First-principles data

crystal  symmetry  case  method  calculated Eg (direct) [eV]
Zn₂Pb₃SeTe₄  R3m  -  TASK  1.797
ordered Ga₀.₈Al₀.₂P₀.₆As₀.₄  R3m  +1.5% (101̄0) biaxial strain  r²SCAN  1.505